Computed values

Compound	System	Theory	Remark	Binding energy to the surface (negative if bound) [eV]
HfBr4 adsorbed on amorphous SiO2 with 2.1 OSiMe3 and 2.1 OH per nm²	coverage 0.69 per nm², intact	r2SCAN+rVV10	not checked against measurements; distant slab atoms move, so it may depend on the cell's size; one small patch, and a learned potential made the glass; the surface is metastable, as it has a lower form	-1.40